At the r2SCAN meta-GGA level, an O atom (bonded to 1 Ga and 2 Zn; 3.00 Å from the defect) at interstitial H (charge -1; as H on metal; nearest metals Ga at 1.6 Å, Zn at 2.0 Å, Ga at 2.8 Å, In at 3.0 Å and Ga at 3.3 Å) in amorphous InGaZnO4 (remark: such values missed their lab check; a learned potential made the glass; usually not the lowest form at this charge; includes a lasting rearrangement of the glass) shows a ¹⁷O NMR quadrupolar coupling parameter C_Q of 4.51 MHz and an electric field gradient asymmetry parameter of 0.16.